Computed values

compound  system  functional  remark  E_ads for reactive adsorption from the gas phase (negative if exothermic) [eV]
B2H6/Cu2O(111) adsorption system with a bare substrate  coverage 0.81 per nm², reacted: 1 of its B on 1 Cu, 1 of its B on 1 O, 2 of its H on 1 Cu, rearranged, and in the adsorbate 1 B-H bond opened  r2SCAN+rVV10  not checked against measurements; other products may be lower  -1.46
RuCp2 adsorbed on bare diamond(100), with symmetric dimers (2×1)  coverage 0.99 per nm², reacted: split into RuC10H8 (on C) and 2 × H (on C), 2 C-H bonds opened  ωB97M-V//r2SCAN+rVV10  the same calculation in r2SCAN+rVV10 missed its lab check; other products may be lower  -7.17